hexagonal ZrTiBSe in P$\bar{6}$m2, using the ZrTiCSe cell parameters by WC -> density of states within about 0.2 eV of the Fermi level 0.513 states/eV per atom
orthorhombic Sc$_{2}$Ru$_{3}$In in Cmmm by r2SCAN+SOC -> density of states within about 0.2 eV of the Fermi level 0.935 states/eV per atom